Task: estimate the r2SCAN on r2SCAN+rVV10 geometries result for a C atom (bonded to 3 H and Si; C-Si 1.85 Å) of intact adsorbed SiMe2(NMe2)2 on clean AlN(101̄0) surface (θ = 1.08 nm⁻²) (remark: at best metastable, as a reacted form is lower).
Answer: Bader charge of C (ground state) -0.80 e, Bader charge of C (with the core hole, counting its charge) -1.46 e and adsorbate's gain of Bader electrons with the core hole (which overstates the charge transfer) 0.14

Q: What does harmonic transition-state theory on r2SCAN+rVV10//rev-vdW-DF2 give for the reaction Ni(EtCp)2* → Ni(cyclo[C(CHCH3)CHCHCHCH])(EtCp)* + H* on Si-terminated NiSi2(111) (remark: the same calculation in rev-vdW-DF2 missed its lab check on barriers)?
A: The log10 of the forward rate constant in s⁻¹ (200 °C) is 7.5, the log10 of the forward rate constant in s⁻¹ (300 °C) is 8.5, the log10 of the forward rate constant in s⁻¹ (400 °C) is 9.2, the log10 of the backward rate constant in s⁻¹ (300 °C, per site at unit coverages) is 4.1 and the log10 of the reaction probability per collision from the gas (300 °C) is -0.1.

Task: estimate the r2SCAN+rVV10 result for the etch step *Ga + *OH + HF(g) + H2O(g) → *Ga-F + H2O(g) + H2O(g) (HF turning OH into H2O, with H2O as the proton's relay) on GaAs(110), with one OH on each top Ga and one H on each top As (1.35 nm² cell) (remark: not checked against measurements; a better way to the gas may need less; the surface is metastable, as it has a lower form).
Answer: desorption energy of both gaseous products 1.54 eV

Q: What does harmonic transition-state theory on optB88-vdW//rev-vdW-DF2 give for the reaction Co(acac)* → Co* + acac* on Co(0001) (acac: acetylacetonate) (remark: the same calculation in rev-vdW-DF2 missed its lab check on barriers; the saddle has no imaginary mode on a rigid slab)?
A: The log10 of the forward rate constant in s⁻¹ (200 °C) is 6.4, the log10 of the forward rate constant in s⁻¹ (300 °C) is 7.4, the log10 of the forward rate constant in s⁻¹ (400 °C) is 8.1 and the log10 of the backward rate constant in s⁻¹ (300 °C, per site at unit coverages) is 8.8.

Q: What does r2SCAN+rVV10 give for a surface Hf atom (bonded to 6 O, and to O of the adsorbate; 1.3 Å below the adsorbate-free surface's top heavy atom) beside intact adsorbed EtOH on clean monoclinic HfO₂(1̄11) slab (θ = 0.76 nm⁻²)?
A: The shortest bond length Hf-O is 2.09 Å, the longest bond length Hf-O is 2.20 Å and the bond length Hf-O (to the adsorbate) is 2.21 Å.

Q: What does transition-state theory on optB88-vdW//r2SCAN+rVV10 give for the reaction [C4H7O2]* + HfCl4 → Cl* + [C4H7O2]HfCl3* at a full inhibitor layer of butanoic acid (bound by nPrCOOH → C4H7O2* + ½ H2; 6.3 per nm²), less one molecule per cell, on clean Ru(0001) surface (surface cell area 1.57 nm², p = 10 Pa) (remark: not checked against measurements; from a constrained structure, not a true saddle; the product can fall back, so it assumes a further step that takes 1 s; the top may be a constrained point on the way into the layer; with estimated vibrations)?
A: The log10 of the net rate per site in s⁻¹, ignoring competing reactions (150 °C) is -17.3, the log10 of the net rate per site in s⁻¹, ignoring competing reactions (250 °C) is -16.0 and the log10 of the net rate per site in s⁻¹, ignoring competing reactions (350 °C) is -15.5.

Q: What does LAK on r2SCAN geometries give for an In atom (bonded to 5 O; 3.61 Å from the defect) at interstitial H (charge -1; as H on metal; nearest metals In at 1.9 Å, In at 2.0 Å, In at 3.6 Å, In at 3.7 Å and In at 3.7 Å) in low-density amorphous structure of InGaZnO₄ at 5.53 grams per cubic centimetre (remark: such values missed their lab check, which had only other elements; a learned potential made the glass; usually not the lowest form at this charge)?
A: The quadrupole coupling C_Q of ¹¹⁵In is -215 MHz.

Task: estimate the transition-state theory on ωB97M-V//r2SCAN+rVV10 result for the reaction ethanedithiol → C2H5S2* + H* (by S-H scission, opening one of the surface's Si-O bonds; ethanedithiol = 1,2-ethanedithiol) on amorphous SiO₂ with 4.1 OH per 100 Å² of surface (surface cell area 1.45 nm², p = 10 Pa) (remark: r2SCAN+rVV10 missed its lab check on sticking probabilities; one patch of a glass that a learned potential made; the product can fall back, so it assumes a further step that takes 1 s; the slab has a lower form).
Answer: log10 of the net rate per site in s⁻¹, ignoring competing reactions (150 °C) -10.4, log10 of the net rate per site in s⁻¹, ignoring competing reactions (250 °C) -10.2, log10 of the net rate per site in s⁻¹, ignoring competing reactions (350 °C) -10.7 and log10 of the net rate per site in s⁻¹, ignoring competing reactions (450 °C) -11.1

Task: estimate the transition-state theory on ωB97M-V//r2SCAN+rVV10 with a CCSD(T) cluster correction result for the etch step H2O2(g) → H2O (near the surface, with no covalent bond to it) + O (on the site's own Si and its neighbour Si), with the surface's Si-Si (the named bond) parted (the first reaction of H2O2 near the Si-Si dimer bond of (*Si)2(*SiH)Si(OH)) on (2×1) Si(100) with H on every dimer atom, one each (simulation cell with a 1.18 nm² cross-section parallel to the surface) (remark: r2SCAN+rVV10 missed its lab check on barriers; another bond may react more easily).
Answer: log10 of the rate of crossing the barrier in s⁻¹ (from the gas at 1 Torr, per free site, 25 °C) -8.9, log10 of the rate of crossing the barrier in s⁻¹ (from the gas at 1 Torr, per free site, 250 °C) -4.4, log10 of the rate of crossing the barrier in s⁻¹ (from the gas at 1 Torr, per free site, 600 °C) -1.9, log10 of the rate constant of crossing the barrier in s⁻¹ (from the adsorbed state, 25 °C) -4.5, log10 of the rate constant of crossing the barrier in s⁻¹ (from the adsorbed state, 250 °C) 2.5 and log10 of the rate constant of crossing the barrier in s⁻¹ (from the adsorbed state, 600 °C) 6.2

Task: estimate the HSE06 result for maldonite (Au₂Bi) (at the r2SCAN equilibrium geometry).
Answer: product ρλ of resistivity and mean free path (constant mean free path) 21.9 ×10⁻¹⁶ Ω m²

Q: What does transition-state theory on ωB97M(2)//PBE0-D3(BJ) give for the gas-phase reaction Zn(OEt)2 + NH3 → Zn(NH2)(OEt) + EtOH (remark: not checked against measurements; the saddle lies below the separated products; the reactants first form a complex; the barrier from the reactants' complex may be much higher)?
A: The log10 of the rate per molecule in s⁻¹ under 100 Pa of the co-reactant (200 °C) is 2.4, the log10 of the rate per molecule in s⁻¹ under 100 Pa of the co-reactant (300 °C) is 2.4 and the log10 of the rate per molecule in s⁻¹ under 100 Pa of the co-reactant (400 °C) is 2.4.

Task: estimate the r2SCAN+rVV10 result for a 3-atom Ta cluster on bare TaC(100) (lowest flat-lying form).
Answer: shortest Ta-Ta distance within the cluster 2.57 Å, shortest distance to a surface C atom 2.03 Å, net Bader charge on the cluster 1.02 e, net Hirshfeld spin moment on the cluster 0.9 μB and adhesion energy against the free cluster frozen in this shape (positive if bound) 11.32 eV

Task: estimate the LAK on r2SCAN geometries result for a Ga atom (neighbours O at 1.82, 1.83, 1.90 and 1.93 Å; nearest metal Ga at 3.01 Å; 3.19 Å from the defect) at interstitial H (charge 0; as H on metal; nearest metals Zn at 1.7 Å, Zn at 2.8 Å, Ga at 3.2 Å, Ga at 3.3 Å and Ga at 3.4 Å) in non-crystalline Ga-Zn oxide of metal composition Ga:Zn = 2:1 (remark: a learned potential made the glass; this form is never the stable one in HSE06).
Answer: net s spin on the atom (in its PAW sphere) 0.000 electrons, net p spin on the atom (in its PAW sphere) -0.001 electrons and net d spin on the atom (in its PAW sphere) 0.000 electrons

Task: estimate the PBE0-D3(BJ) result for the gas-phase reaction Si(OH)(OtBu)3 → Si(OH)2(OtBu)2 + Me2C=CH2 (remark: not checked against measurements).
Answer: reaction enthalpy at 298 K 68.1 kJ/mol and reaction entropy at 298 K and 1 bar 190 J/(mol K)

Q: What does r2SCAN+rVV10 give for HF adsorbed on fluorinated monoclinic ZrO2(-111), with 18.0 F per nm² (coverage 0.75 per nm², intact) (remark: the surface is metastable, as it has a lower form)?
A: The net Bader charge on the adsorbate is 0.00 e and the vacuum level shift on adsorption is -0.02 eV.

Task: estimate the r2SCAN+rVV10 result for tetragonal (P42/nmc) ZrO₂ doped with 6.25 at.% Ge (cation basis) (+3% biaxial strain relative to the polar phase's (001) plane, lowest-energy orientation for this phase, one Zr₃₀Ge₂O₆₄ SQS cell) (remark: the tetragonal cell is distorted, and is tetragonal only on average).
Answer: mean Born effective charge of Ge 4.17 e, mean Born effective charge of Zr 5.19 e and mean Born effective charge of O -2.56 e

Task: estimate the CCSD(T)//PBE0-D3(BJ) result for the gas-phase reaction [InEt3]2 → 2 InEt3 (remark: the dimer is a loose pair).
Answer: dissociation enthalpy at 298 K 49.7 kJ/mol

Task: estimate the RPBE result for interstitial C at the coincidence interface of Al3Sc(111) with Ti(0001) (one solute atom per 0.87 nm², matched at 1:4 surface cells, rotated by 0°, Ti strained by -1.6% and -1.6%) (remark: not checked against measurements; an idealized interface, with no sites tried inside the Ti).
Answer: segregation energy from an interstitial site in bulk Al3Sc (negative if bound) (most stable site) -1.29 eV

Q: What does r2SCAN+rVV10 give for antipolar orthorhombic (Pbca) HfO2 with Fe on 6.25% of the cation sites and compensating vacancies on 1.56% of the O sites (stress-free, one quasi-random Hf30Fe2O63 cell)?
A: The volume per cation site is 32.74 Å³ and the net spin moment of the cell (from a start with parallel spins) is 10 μB.

Task: estimate the r2SCAN result for an O atom (bonded to 2 In and 1 Zn; 3.16 Å from the defect) at an O vacancy holding one H (charge +1; as H on metal; the missing O was bonded to 3 In; nearest metals In at 1.8 Å, In at 2.1 Å, In at 3.5 Å, In at 3.6 Å and In at 3.6 Å) in non-crystalline In-Zn oxide of metal composition In:Zn = 2:1 (remark: not checked against measurements; a learned potential made the glass; includes a lasting rearrangement of the glass; without the cell's charged background, about 0.2 eV higher per unit of positive charge; with the core hole its sign may differ).
Answer: initial-state O 1s binding-energy shift (relative to its element's mean in the defect-free film) 0.11 eV and initial-state O 1s binding-energy shift (relative to the same atom without the defect) -0.01 eV

Q: What does RPBE//r2SCAN+rVV10 give for the reaction N-H* + MgCp2 → N-Mg(C5H5)* + CpH (first ligand exchange) on NH₂/NH-terminated β-Si₃N₄(0001) (6.0 NH₂ nm⁻², 6.0 NH nm⁻²) (cell cross-section 1.50 nm² parallel to the surface) (remark: not checked against measurements; includes a rearrangement after desorption)?
A: The desorption energy of the gaseous product is -1.03 eV.

Q: What does optB88-vdW//rev-vdW-DF2 give for SiH2I adsorbed on Si-terminated C49-TiSi2(021) (axes a < c < b) (remark: the same calculation in rev-vdW-DF2 missed its lab check)?
A: The formation energy (against SiH4(g), HI(g) and H2(g)) is -1.74 eV.

Q: What does rev-vdW-DF2 give for HBr/t-MoSi₂(112) (Si-terminated)?
A: The Br-H bond length within the adsorbate is 1.47 Å.

Task: estimate the r2SCAN on r2SCAN+rVV10 geometries result for one Ne atom in organosilicate glass (SiCOH) with one methyl group to three Si (modelled as Si30C10O55H30) (at one cell's bottleneck, centred 2.1 Å from the nearest atom of the undisturbed glass, closest contact Ne to H 2.25 Å) (remark: not checked against measurements; the glass is a bond-switching model).
Answer: barrier to permeation (highest point of the easiest path through the glass, relative to the free gas) 0.19 eV and barrier to diffusion (highest point of the easiest path through the glass, relative to the lowest site) 0.25 eV

Q: What does rev-vdW-DF2//r2SCAN+rVV10 give for the reaction BuSH → SBu* + H* (by S-H scission, with the H going to the surface's O; BuSH = butanethiol) on Mo(110), with half a layer of O in threefold hollows (2×1) (1.12 nm² cell) (remark: not checked against measurements)?
A: The reaction energy (from the separated reactants to the adsorbed products) is -1.60 eV.

Task: estimate the r2SCAN result for V_Al in alpha-aluminium oxide (μ_tot(q = +2) = 3 μB, μ_tot(q = +1) = 2 μB) (remark: the same atoms are lower as another defect; the spin is unsure; such energies were too low in their lab check).
Answer: vertical emission energy if radiative (electron capture at charge +2) 6.19 eV and vertical photoionization energy (hole release from charge +2) 0.96 eV

Task: estimate the r2SCAN result for substitutional I solute on the O site at the (0001) growth fault (I1) in ZnO (zinc(II) oxide) (P6₃mc, #186) (charge state +1).
Answer: Bader charge of I (on the site nearest the fault plane) -0.40 e, distance from I to its nearest atom (on the site nearest the fault plane) 2.57 Å, Bader charge of I (far from the fault) -0.40 e and distance from I to its nearest atom (far from the fault) 2.572 Å

Q: What does a collision-limit estimate on r2SCAN-D4//PBE0-D3(BJ) give for the gas-phase reaction YCp2(tBu) → YCp2 + tBu (remark: not checked against measurements)?
A: The log10 of an upper bound on the high-pressure rate constant in s⁻¹ (200 °C) is -3.2, the log10 of an upper bound on the high-pressure rate constant in s⁻¹ (300 °C) is 0.9 and the log10 of an upper bound on the high-pressure rate constant in s⁻¹ (400 °C) is 3.8.

Task: estimate the HISS result for an O vacancy holding two H in amorphous In-Ga-Zn oxide (In:Ga:Zn = 1:2:1) (mean over sites) (remark: a learned potential made the glass; not checked against measurements).
Answer: reaction energy per H of filling the vacancy from H2 gas (negative if favourable) (charge 0 when empty and 0 when filled, Fermi level at the conduction band minimum) 0.04 eV and reaction energy per H of filling the vacancy from H2 gas (negative if favourable) (charge +2 when empty and 0 when filled, Fermi level at the conduction band minimum) -0.53 eV

Task: estimate the r2SCAN result for interstitial O in a non-crystalline In-Ga-Zn mixed oxide (In:Ga:Zn = 2:1:2 by moles of metal) (at a site where it rests at charge 0 as a peroxide ion, with O bonded to Ga at 1.88 Å, Zn at 2.01 Å, and O bonded to In at 2.12 Å, Zn at 2.16 Å, In at 2.50 Å) (remark: a learned potential made the glass; not checked against measurements, and a related check on crystals missed; one site in one model).
Answer: transition level above valence band (0/-2) 0.56 eV

Q: What does r2SCAN+rVV10 give for h-BN-like AlN with 16.7% B substitution on the cation sublattice, layers constrained to be planar (wz (0001) in-plane lattice, ε∥ = 0%, 1 SQS, Al₄₀B₈N₄₈)?
A: The mean Bader charge of Al is 2.51 e, the mean Bader charge of B is 2.28 e and the mean Bader charge of N is -2.48 e.

Task: estimate the PBEsol result for the open ledge with line direction [112̄] on the (111)-oriented surface of Rh (metallic rhodium) (Fm3̄m, #225) (unreconstructed monolayer-high step modeled by a (354) vicinal slab with 10.7 Å terraces, at the Rh site having 6 neighbors within a radius of 3.20 Å).
Answer: outward displacement from the bulk site (normal to the vicinal surface) -0.14 Å, mean change in its bond lengths from the bulk -2.7 % and centre of its occupied d states (relative to the Fermi level) -2.21 eV